DFT results

Crystal	Space group	Case	Functional	Remark	Result
single chromium adatom on a bare InP(110) surface	-	-	PBEsol	the same calculation in r2SCAN+rVV10 missed its lab check on metal adatoms; the adatom is metastable, as it's lower once it enters or rearranges the surface; it lies within the top layers, so is no ordinary adatom	adsorption energy from the free atom (negative if bound) -2.671 eV
Mo	Im-3m	free-standing 1.18 nm thick (111) film, 13 atomic layers, with 5.8 F atoms/nm² adsorbed in an ordered layer on the top face	r²SCAN	-	density of states at the Fermi level (per atom of the conductor) 0.620 states/(eV atom)